According to SevenNet-l3i5+D3(BJ) (machine-learned potential), the point defect Te_S (next to 5 Ag) in Ba2LaAg5S6 [No. 12] (sublattice concentration 1/12) has a substitution energy of 0.63 eV. At the DFT (PBEsol) level, a CrCo5Ga4(1 1 0) slab [No. 123] (film 8.0 angstroms in thickness) shows an average nearest-neighbor distance ⟨dNN⟩ of 2.400 angstrom, a film thickness (nucleus to nucleus) of 6.457 angstrom and a shortest nearest-neighbor distance of 2.289 angstrom. According to PBEsol+SOC, NdTlS2 [No. 166] has a mean density of states in a window of roughly ±0.2 eV centred on EF of 1.450 states/eV per atom, a maximum site-projected spin moment of 2.867 Bohr magnetons and a maximum absolute local orbital moment of 1.954 Bohr magnetons. At the DFT (PBEsol) level, the (001) surface of NbPtAu [Cmcm] (6.9 Å film) shows a specific surface energy of 2.16 J m-2. According to r2SCAN meta-GGA, the point defect Fe_Pt in L12 TiPt3 (sublattice concentration 1/24) has a substitution energy of 0.71 eV. According to r2SCAN meta-GGA, the point defect Se_S (site 2 of 6) in MgCd5S6 [No. 156] (sublattice concentration 1/18) has a cell length a of 4.150 angstrom, a c-axis lattice parameter of 20.22 angstrom, a mean dopant–neighbour distance over the 4 closest atoms of 2.633 angstrom and a relative variation of the volume per atom of 0.734 %. At the HSE06+D3(BJ) level, the point defect Te_Se (site 1 of 3) in ordered Sn0.5Ge0.5S0.5Se1.5 [No. 2] (sublattice concentration 1/12) (remark: doubtful: it includes the strain energy of another functional's geometry) shows a substitution energy of 0.75 eV. According to DD-RSH-CAM, BeZn3Se4 [No. 215] has a calculated energy band gap of 3.45 eV. According to HSE06 hybrid DFT, Sr4Pt2Pd [R-3m] has a calculated energy band gap of 0.00 eV. According to DFT (PBEsol), the point defect V_Ge (q = 0) in ordered Sn0.25Ge0.5Si0.25O2 [No. 10] (vs. pure elements, 48 atoms/cell) has a defect formation enthalpy ΔHf of 11.64 eV. According to HSE06 hybrid DFT, Sb substituting for Sn (next to 1 S, 3 Se and 2 Te) in Sn2SSe2Te [Imm2] (1 in 12) has a mean density of states in a window of roughly ±0.4 eV centred on EF of 0.101 states/eV per atom. According to sX-LDA, a neutral I-on-Te antisite in K2TeBr4I2 [I4/m] (36-atom cell) has a calculated maximum bandgap in the neighbourhood of the Fermi energy of 0.918 eV, a calculated E_gap (HOMO-LUMO) of 0.918 eV, a total magnetization of the cell of 1 Bohr magnetons and a maximum site-projected spin moment of 0.310 Bohr magnetons. At the DFT (PBEsol) level, SrRu2Ge2 [No. 139] shows an atomic volume of 18.8 Å³ per atom. At the DFT-LDA level, a (100) slab of TaRu2Ge (thickness: approx. 8 Å, indexing: ordered cell, substitution: Cu for outermost Ru) shows a mean density of states in a window of roughly ±0.2 eV centred on EF of 0.679 states/eV per atom. According to r2SCAN meta-GGA, the point defect Ti_Nb in ordered Ta0.5Nb0.5W [No. 216] (sublattice concentration 1/8) has a substitution energy of 0.13 eV. At the HSE06 hybrid DFT level, an ordered Cd0.25Zn0.75Te(11-20) slab [No. 160] (film 8.7 angstroms in thickness) shows a specific surface energy of 0.23 J m-2.